DFT results

- VMo2CrN4 (space group P-6m2), +3.6% [11-20]/[0001] shear strain: WC electronic density of states near the Fermi level (within about 0.2 eV) 0.466 states/eV per atom
- ε-W2C, -2.25% isotropic strain within the (0001) plane: WC electronic density of states near the Fermi level (within about 0.2 eV) 0.606 states/eV per atom
- Nb3W4Mo (space group Cmm2), (001)-plane biaxial strain: +2%, cell clamped out of plane: vdW-DF electronic density of states near the Fermi level (within about 0.2 eV) 0.681 states/eV per atom, E_strained − E_unstrained 21.82 meV per atom, average of the two in-plane principal stresses (tension taken as positive) 9.553 GPa
- IrPdGe (space group P4/nmm): DFT (LDA) electronic density of states near the Fermi level (within about 0.2 eV) 0.706 states/eV per atom
- hcp Ru (space group P63/mmc): revPBE electronic density of states near the Fermi level (within about 0.2 eV) 0.856 states/eV per atom
- CdSiSe2 (space group P-6m2): DFT-PBEsol electronic density of states near the Fermi level (within about 0.2 eV) 0.253 states/eV per atom
- SnGe (space group R3m), -0.8% biaxial strain in the (0001) plane: DFT-PBEsol electronic density of states near the Fermi level (within about 0.2 eV) 0.116 states/eV per atom, E_strained − E_unstrained 1.364 meV per atom, average of the two in-plane principal stresses (tension taken as positive) -0.839 GPa
- Li2FeNiO4 (space group I-4m2): vdW-DF-cx electronic density of states near the Fermi level (within about 0.2 eV) 0.613 states/eV per atom, spin polarization around the Fermi energy -49.29 %, maximum spin magnetic moment on a single atom 2.758 Bohr magnetons